Simulation summary

* pristine NiAl(110), ordered monolayer of the amine C6H7N (R-NH2 → RNH2*, R = phenyl), grafting density 4.33 molecules/nm², 2 per simulation cell: r²SCAN+rVV10 on rev-vdW-DF2 geometries (remark: this kind of calculation missed its lab check; such changes were mostly too negative) change in work function on coating -2.26 eV
* clean AlN(10-10) surface, surface Al atom (bonded to 3 N, and to N of the adsorbate; 0.1 Å above the adsorbate-free surface's top heavy atom; Al-N 1.81 to 1.93 Å, Al-adsorbate N 1.93 Å) beside reacted Sn(NMe2)4 (split into C4H12N2Sn (on Al and N), C2H6N (on Al and N) and C2H6N (on Al)), θ = 0.59 nm⁻²: r²SCAN ΔSCF on r²SCAN+rVV10 geometries (remark: its lab check passed, but had no case like this; other products may be lower) core-level Al 2p3/2 binding-energy shift (relative to the substrate's own line) -0.27 eV, initial-state part of the Al 2p3/2 shift (relative to the substrate's own line) -0.35 eV, final-state (screening) part of the Al 2p3/2 shift (relative to the substrate's own line) 0.08 eV
* Se-doped Si (Fd-3m, 7.7×10²⁰ cm⁻³, 1.56 at.% substitutional Se), periodically repeated neutral dopants, lattice constants fixed at the undoped r2SCAN values, no SOC: LAK on r²SCAN geometries (remark: not checked against measurements; its carriers are neither clearly free nor bound) calculated mean energy of the impurity band in the gap (above the valence band edge) 1.09 eV, calculated bottom of the impurity band in the gap (above the valence band edge) 0.67 eV, calculated top of the impurity band in the gap (above the valence band edge) 1.26 eV, filling of the impurity band in the gap 93 %, share on Se of the impurity band in the gap 14 %, share on Se's neighbors of the impurity band in the gap 38 %
* Si dangling bond backed by Si_2O, with added CH3, in the interface region of HfO2 on a Si(001) substrate, depth 0.5 Å in the Si, upper (001) face against HfO2, interface 1: DFT-HSE06 (remark: one site in one model; shallow levels aren't counted; a lower structure may be missing) stable charge across the gap of Si 0.00 e
* monoclinic Ga2O3, Si-N pair (Si_Ga–N_O), charge 0, at a 4-fold site of O and a 4-fold site of Ga, Cs symmetry, local vibrational mode: the 2nd highest of 4: RPBE at r²SCAN's lattice (remark: its lab check passed, but had no case like this; may lie within the host's longitudinal optical band) harmonic wavenumber 829 cm-1
* diffusion of titanium in bulk aluminum: DFT-PBEsol (remark: the same calculation in r2SCAN missed its lab check) activation energy including any defect formation 2.27 eV
* MoP (space group #187), vacancy-mediated migration of Cr, Mo sublattice, paired with V_Mo, rich limits at the elemental references or the onset of spontaneous vacancy formation, other compounds not considered: PBEsol on r²SCAN geometries (remark: the same calculation in r2SCAN missed its lab check; diffusion in real samples may be far faster) activation energy of diffusion with equilibrium vacancies (Mo-rich) 6.49 eV, activation energy of diffusion with equilibrium vacancies (P-rich) 4.97 eV
* YAG (Al5Y3O12), substitutional Co impurity at the Al site (Co_Al), Wyckoff 16a site, 6-fold coordinated by O, mean neighbour distance 1.92 Å: DFT-r2SCAN (remark: this charge state isn't settled) distance from the Co atom to its nearest neighbour, O (charge +2) 1.87 Å, displacement of the Co atom from the lattice site (charge +2) 0.00 Å
* amorphous ternary oxide containing gallium and zinc in a mole ratio of 5 to 1, O atom (bonded to 2 Ga and 1 Zn; 2.72 Å from the defect) at two interstitial H from a split H2 (charge 0; as one H on metal and a hydroxyl; the metals nearest to either H are Ga at 1.6 Å, Ga at 2.4 Å, Ga at 2.5 Å, Zn at 2.8 Å and Ga at 3.0 Å): DFT-r2SCAN (remark: not checked against measurements; a learned potential made the glass; with the core hole its sign may differ) initial-state O 1s binding-energy shift (relative to its element's mean in the defect-free film) 0.25 eV, initial-state O 1s binding-energy shift (relative to the same atom without the defect) 0.07 eV
* hydroxylated monoclinic HfO2 (-111) surface with 2.3 terminal OH/nm² and 2.3 bridging OH/nm², etch step HBr(g) → Br (on 1 Hf) + H (on 1 O), with the surface's H-O formed, and O-H parted (HBr splitting its H-Br bond, starting over Hf and O), 1.31 nm^2 surface supercell: RPBE//r²SCAN+rVV10 (remark: not checked against measurements) adsorption energy before reaction (negative if bound) 0.04 eV, reaction energy (from the separated reactants to the product) -0.94 eV
* ZrHfO4 (space group #7), Sr-Sc pair (Sr_Hf–Sc_Hf), alloy with ordered site occupancies, energetically preferred defect structure taken separately for each charge: DD-r²SCAN (remark: the pair may not be bound; not checked against measurements) relaxation volume (charge -3, Fermi level at the valence band top) 16.7 Å³, relaxation volume (charge -3, Fermi level at the conduction band bottom) 10.2 Å³, slope of the formation energy with tensile biaxial strain in the (001) plane (charge -3, Fermi level at the valence band top) -280 meV/%, slope of the formation energy with tensile strain under uniaxial stress along [100] (charge -3, Fermi level at the valence band top) -11 meV/%
* Si2N2O, recoiling O atom, sinoite structure, axes c < b < a, bonded to 2 Si, 200-atom cell at 0 K, kicked about 3° off [001], 79° from pointing at a bonded neighbour, on a line that passes 0.2 Å from the O atom 4.8 Å ahead, one trajectory after a recoil of 17.2 eV: r²SCAN molecular dynamics number of vacant N sites left 0.00, number of vacant O sites left 1, number of vacant Si sites left 0.00, number of atoms left out of place (interstitial, shifted or on another element's site) 1, number of atoms that took a like atom's site 1, final distance of the struck atom from its site 4.6 Å